Q: What does DFT-PBEsol give for monoclinic CdSbS<sub>2</sub>Br (#12) (+1.5% uniaxial strain along [100])?
A: The ΔE vs. the undeformed cell is 0.638 meV atom⁻¹ and the axial stress under uniaxial loading (tensile positive) is 0.582 GPa.

Q: What does DFT-PBEsol give for rock-salt scandium nitride (#225) (+3% biaxial strain in the (111) plane, other dimensions held)?
A: The ΔE vs. the undeformed cell is 31.55 meV atom⁻¹ and the half-trace of the in-plane stress tensor (compression negative) is 13.99 GPa.

Task: estimate the SevenNet-l3i5 (machine-learned potential) result for rhombohedral NiAl<sub>6</sub> (#166) (-1.2% biaxial strain in the (0001) plane).
Answer: ΔE vs. the undeformed cell 1.709 meV atom⁻¹ and half-trace of the in-plane stress tensor (compression negative) -1.594 GPa

Task: estimate the CHGNet 0.3.0 (machine-learned potential) result for cubic BaZrO3 (Pm-3m) (+1.5% biaxial strain in the (001) plane, other dimensions held).
Answer: ΔE vs. the undeformed cell 7.830 meV atom⁻¹ and half-trace of the in-plane stress tensor (compression negative) 5.219 GPa

Task: estimate the DFT-PBE result for příbramite (copper antimony diselenide) (-2.4% biaxial strain in the (010) plane).
Answer: ΔE vs. the undeformed cell 6.796 meV atom⁻¹ and half-trace of the in-plane stress tensor (compression negative) -1.841 GPa

Q: What does revTPSS give for trigonal Pt<sub>2</sub>NiCuAl<sub>5</sub> (#156) (+1.5% uniaxial strain along [0001]) (remark: doubtful)?
A: The ΔE vs. the undeformed cell is 0.975 meV atom⁻¹.

Q: What does PET-OMAD-S (machine-learned potential) give for TaVN2 (P-6m2) (-1% biaxial strain in the (0001) plane)?
A: The ΔE vs. the undeformed cell is 4.195 meV atom⁻¹ and the half-trace of the in-plane stress tensor (compression negative) is -7.062 GPa.

Task: estimate the EAM (force field) result for CoNi3Cu8 (Pm-3m) (-3.6% biaxial strain in the (110) plane, other dimensions held).
Answer: ΔE vs. the undeformed cell 24.29 meV atom⁻¹ and half-trace of the in-plane stress tensor (compression negative) -8.546 GPa